Simulation summary

formula; method; E − E_initial [eV]
Si: the Si(001) surface with 1 B, 1 P and 3 H added, and 1 Si removed, structure 94e8c1; r²SCAN; -0.29